First-principles data

fcc Rh(111) / Rh2Si-terminated MnP-type RhSi(101) junction, listed bottom to top, 12:3 surface-cell match, strain ≤ 2.4%, close-packed rows parallel; r²SCAN (remark: an idealized interface); interface interlayer spacing, Rh below, RhSi above 2.15 Å